Simulation summary

Q: What does r²SCAN with HSE06 band edges give for an yttrium-on-tin antisite in YSnF7 (yttrium tin fluoride) [P2_1/c, No. 14] (remark: further charges may be stable)?
A: The (0/−1) level relative to the valence band maximum is 3.00 eV and the (0/−1) level's depth below the conduction band minimum is 4.67 eV.

Q: What does r²SCAN with HSE06 band edges give for a gold interstitial defect in monoclinic Ga2O3 (at the allowed chemical potentials that minimize its formation energy) (remark: further charges may be stable)?
A: The ΔEf(q = +3) with the Fermi energy at the VBM is -0.02 eV and the ΔEf(q = +1) with the Fermi energy at the VBM is 2.19 eV.

Task: estimate the HSE06 hybrid DFT result for the (010) surface of Y4N2Te2Se [C2/m] (ending in Y4N2Te2Se over Y4N2Te2Se, from the bulk band edges).
Answer: VBM depth below vacuum 4.12 eV

Task: estimate the r2SCAN meta-GGA result for L21 Pd2TiAl(111) surface (outermost layer Ti, subsurface Pd and, on the other side, outermost layer Pd, subsurface Al).
Answer: mean surface energy γ 1.84 J/m2 and directionally averaged mean tensile surface stress f 2.2 N/m